Simulation summary

Si on Se's site in free-standing monolayer 1T-HfSe2
functional: rev-vdW-DF2
remark: a lower bound, as the guest's own compounds aren't counted; not checked against measurements
formation energy when neutral (Hf-rich, with Si from diamond-structure Si): 2.19 eV
formation energy when neutral (Se-rich, with Si from diamond-structure Si): 4.10 eV

Sn on B's site beside O on N's site in free-standing monolayer h-BN
functional: rev-vdW-DF2
remark: depends on the cell's size; a lower bound, as the guest's own compounds aren't counted; not checked against measurements
formation energy when neutral (B-rich, with Sn from α-Sn and O from O2 gas): -0.54 eV
formation energy when neutral (N-rich, with Sn from α-Sn and O from O2 gas): -0.54 eV

Si on Sn's site in free-standing monolayer SnSe (puckered)
functional: rev-vdW-DF2
remark: a lower bound, as the guest's own compounds aren't counted; not checked against measurements
formation energy when neutral (Sn-rich, with Si from diamond-structure Si): 1.01 eV
formation energy when neutral (Se-rich, with Si from diamond-structure Si): 0.33 eV

complex of S_Se and an adjacent in-plane V_Se in a free-standing 2H-phase WSe2 monolayer
functional: r2SCAN+rVV10
remark: not checked against measurements
formation energy when neutral (from α-S and solid Se): 2.45 eV

Se-site Ti in free-standing InSe single layer
functional: r2SCAN+rVV10
remark: the same atoms are lower as another defect; not checked against measurements
formation energy when neutral (from hcp Ti and solid Se): 3.86 eV

F on S's site in free-standing monolayer MoSSe (Janus 2H)
functional: DFT-HSE06
remark: not checked against measurements
formation energy when neutral (from F2 gas and α-S): -0.24 eV

Te_S + V_S pair on opposite faces of a free-standing 2H-WS2 monolayer
functional: rev-vdW-DF2
remark: not checked against measurements
formation energy when neutral (from solid Te and α-S): 4.39 eV

F_ad on the Se-terminated surface of free-standing monolayer WSSe (Janus 2H)
functional: r2SCAN+rVV10
remark: not checked against measurements
formation energy when neutral (from F2 gas): -0.63 eV

OH on S's site in free-standing monolayer PdS2 (pentagonal)
functional: DFT-HSE06
remark: a hybrid suits the metal reservoir poorly; not checked against measurements
formation energy when neutral (from O2 gas, H2 gas and α-S): -0.03 eV

free-standing 2H-phase MoTe2 monolayer with one Te atom replaced by NH2
functional: r2SCAN+rVV10
remark: not checked against measurements
formation energy when neutral (from N2 gas, H2 gas and solid Te): 0.41 eV

free-standing 2H-MoS2 monolayer with an adsorbed Cs atom
functional: DFT-HSE06
remark: depends on the cell's size; not checked against measurements
formation energy when neutral (from bcc Cs): -1.16 eV

Ga-site As in free-standing GaS single layer
functional: r2SCAN+rVV10
remark: not checked against measurements
formation energy when neutral (from solid As and solid Ga): 2.81 eV